DFT results

Calculations on a (001)-oriented surface of niobium aluminum carbide Nb3Al2C (space group P4132) (5.3 Å thick layer) with MACE-MPA-0 (machine-learned potential) yield a surface formation energy of 2.34 J m⁻².
Calculations on a (110)-oriented AuGeP2 surface (space group I-42d) (9.8 Å thick layer) with GGA-PBEsol yield a surface formation energy of 0.64 J m⁻².
With GGA-PBEsol, we obtain for a (010)-oriented surface of BaCaHgBi2 intermetallic (space group Cmc21) (9.3 Å thick layer) a surface formation energy of 0.49 J m⁻².
With HSE, we obtain for the (110) surface of SrRh2As2 (space group P21/c) (7.8 Å film) (remark: doubtful: it includes the strain energy of another functional's geometry) a surface formation energy of 0.70 J m⁻².
With HSE, we obtain for the (001) surface of SrSeO4 (space group P21/c) (6.9 Å film) a surface formation energy of 0.33 J m⁻².
With SCAN+rVV10, we obtain for the (11-20) surface of CsCaSbBr6 (space group P312) (14.7 Å film) (remark: doubtful: it includes the strain energy of another functional's geometry) a surface formation energy of 0.21 J m⁻².
Calculations on a (101)-oriented surface of barium strontium scandium oxide BaSr2Sc2O6 (space group I4/mmm) (12.0 Å thick layer) with SevenNet-l3i5 (machine-learned potential) yield a surface formation energy of 0.60 J m⁻².
Calculations on a (100)-oriented surface of Ir8Cu intermetallic (space group I4/mmm) (12.1 Å thick layer) with PET-MAD-S 1.6 (machine-learned potential) yield a surface formation energy of 2.87 J m⁻².
Calculations on the (001) surface of In2VO5 (space group Cmcm) (5.1 Å film) with GGA-PBEsol yield a surface formation energy of 1.06 J m⁻².
With r²SCAN, we obtain for a (001)-oriented CsTlTeSe2 surface (space group C2/m) (9.0 Å thick layer) a surface formation energy of 0.10 J m⁻².
Calculations on a (100)-oriented LaTeSe2O surface (space group P4/nmm) (8.2 Å thick layer) with GGA-PBEsol yield a surface formation energy of 0.66 J m⁻².
Calculations on a (10-10)-oriented surface of titanium platinum germanide Ti6PtGe2 (space group P-62m) (6.2 Å thick layer) with r2SCAN+SOC (remark: doubtful: it includes the strain energy of another functional's geometry) yield a surface formation energy of 2.20 J m⁻².
With r2SCAN+rVV10, we obtain for a (001)-oriented surface of nickel silicide Ni3Si4 (space group C2/m) (13.5 Å thick layer) a surface formation energy of 1.91 J m⁻².
Calculations on the (110) surface of Ba4PtAg2 (space group C2/m) (9.0 Å film) with HSE (remark: doubtful: it includes the strain energy of another functional's geometry) yield a surface formation energy of 0.49 J m⁻².
Calculations on a (11-20)-oriented surface of SrMgPd4Sn2 intermetallic (space group R-3m) (4.5 Å thick layer) with rev-vdW-DF2 (remark: doubtful: it includes the strain energy of another functional's geometry) yield a surface formation energy of 0.94 J m⁻².
Calculations on the (110) surface of RuWO5 (space group Pmma) (6.7 Å film) with HSE (remark: doubtful: it includes the strain energy of another functional's geometry) yield a surface formation energy of 1.47 J m⁻².
Calculations on the (10-10) surface of Ni2Cu3Al3 (space group P-62m) (5.6 Å film) with HSE (remark: doubtful: it includes the strain energy of another functional's geometry) yield a surface formation energy of 1.97 J m⁻².
With r2SCAN+SOC, we obtain for the (0001) surface of MnCo3 (space group R-3m) (3.9 Å film) (remark: doubtful: it includes the strain energy of another functional's geometry) a surface formation energy of 1.67 J m⁻².
Calculations on the (11-20) surface of TiNbAlN (space group P-6m2) (7.5 Å film) with SevenNet-l3i5 (machine-learned potential) yield a surface formation energy of 1.73 J m⁻².
With r²SCAN, we obtain for a (100)-oriented Cu2GeSe3 surface (space group Cmc21) (17.5 Å thick layer) a surface formation energy of 0.25 J m⁻².
With HSE, we obtain for a (110)-oriented surface of PdAuIn2 intermetallic (space group Fm-3m) (7.0 Å thick layer) (remark: doubtful: it includes the strain energy of another functional's geometry) a surface formation energy of 0.60 J m⁻².
Calculations on a (110)-oriented L21 ErAg2In surface (7.3 Å thick layer) with r²SCAN yield a surface formation energy of 1.03 J m⁻².
Calculations on a (010)-oriented surface of barium strontium tungsten oxide Ba2SrWO6 (space group C2/m) (9.0 Å thick layer) with GGA-PBEsol yield a surface formation energy of 0.95 J m⁻².
With HSE, we obtain for a (10-10)-oriented surface of Ta4W2Mo3 intermetallic (space group P-3m1) (11.7 Å thick layer) (remark: doubtful: it includes the strain energy of another functional's geometry) a surface formation energy of 3.50 J m⁻².